Simulation summary

| Formula | Symmetry | Case | Method | Remark | Integrated spin magnetization in the atom's Voronoi volume [electrons] |
|---|---|---|---|---|---|
| m-HfO$_2$ | - | defect pair of Zr substituting for Hf and interstitial O, charge -1, spin 1/2, about C1 symmetry, nucleus: Hf with 7 O at 2.05 to 2.24 Å, 3.18 Å from the atom with the most spin | r2SCAN on HSE06 geometries | this charge is never the stable one | -0.005 |
| 4H-SiC | P6$_3$mc, No. 186 | defect pair of Cl substituting for C and vanadium substituting for Si, 4H polytype, charge -1, spin 3/2, on the hexagonal site of C and the hexagonal site of Si, about Cs symmetry, nucleus: Si with 4 C at 1.84 to 1.91 Å, 2.78 Å from the atom with the most spin | r2SCAN on HSE06 geometries | - | 0.071 |